Computed values

- MoAu3 in Pmmn, orthorhombic: SevenNet-0 (machine-learned potential) (remark: doubtful: it relaxed to a cell whose proportions differ from the given one's by over 8%) lowest optical phonon at the zone centre (negative if imaginary) 40.99 cm⁻¹
- V2W4C3N3 in P3m1, trigonal: PET-OMat-S (machine-learned potential) lowest optical phonon at the zone centre (negative if imaginary) 68.12 cm⁻¹